DFT results

According to LC-ωPBE-D3(BJ)/SMD//B3LYP-D4, the aqueous cleavage of the Si-O bond of Si(OSi(OH)3)2F-OSi(OH)3 (a cluster model of SiO2) by acid hydrolysis with H3O⁺ (plus 3 explicit H2O, etchant conc. 1 M, proceeding associatively on a path other than the lowest found) (remark: this method missed its lab check; probably too high, as the hydronium must stay beside the bond) has an activation free energy at 25 °C (largest rise from the reactants or any earlier minimum) of 93.1 kJ mol⁻¹.
At the PBEsol level, the band of the O-H stretch of hydrogen-bonded OH2 bonded to Al (the 2nd highest in wavenumber of 6 such; one mode per cell) on AlN(0001) slab with its topmost Al atoms present as 75% Al–OH and 25% Al–H2O (in-plane cell area of 1.0 nm²) (remark: not checked against measurements; the slab has an unscreened polarization field) shows a surface-normal component of the infrared intensity per cell of 5.4 km/mol.
At the r2SCAN+rVV10 level, a surface Al atom (bonded to 6 Ru and 3 Al, and to Zn of the adsorbate; 0.1 Å below the adsorbate-free surface's top heavy atom; one of 2 alike) beside intact adsorbed ZnEt2 on bare RuAl(110) (coverage 1.00 per nm²) (remark: at best metastable, as a reacted form is lower) shows a shortest Al–Ru bond length of 2.44 Å, a d_max(Al–Ru) of 2.60 Å, a shortest Al–Al bond of 2.84 Å, a maximum bond distance r_max(Al–Al) of 2.88 Å and an aluminum–zinc bond distance to the adsorbate of 2.57 Å.
According to B3LYP-D4/C-PCM, the first transition state in the aqueous cleavage of the Si-O bond of Si(OSiH3)2(OH)-OSiH3 (a cluster model of SiO2) by water (helped by HF) (3 further explicit waters, etchant at 1 mol/L, associative path; at this point: Si-O forms) has a Si–O distance to the leaving group of 1.631 Å, an imaginary frequency (absolute value) of 105 1/cm, a bond-forming Si–O distance of 2.300 Å and a bond angle between the attacking and departing groups of 81 deg.